[TASK] interstitial H near the interface of nitrided SiO2 on 4H-SiC(11-20), 3.8 Å into the amorphous SiO2 from interface 2, bonded to 1 N at charge +1, bonded to 1 Si at charge -1 (remark: one site in one model; shallow levels aren't counted; its depth differs with its charge): trap charge state in equilibrium with EF at Ev of 4H-SiC = 1 e, stable charge state at the CBM of 4H-SiC = -1 e
[TASK] H at an interstitial site near the interface between (0001)-oriented 4H-SiC and its Al₂O₃ overlayer, 5.2 Å into the 4H-SiC from interface 1, the Si face, (0001), of 4H-SiC against Al2O3, bonded to 1 C + 1 Si at charge +1, bonded to 4 Si at charge -1 (remark: one site in one model; shallow levels aren't counted): trap charge state in equilibrium with EF at Ev of 4H-SiC = 1 e, stable charge state at the CBM of 4H-SiC = -1 e